Simulation summary

As1 Mn1 Sb1 V1 (space group P3m1, no. 156) (at 2 GPa) was studied in revTPSS, where its density of states within about 0.2 eV of the Fermi level equals 0.644 states/eV per atom, its spin polarisation near the Fermi level equals -15.30 % and its largest spin moment on one atom equals 2.797 μB.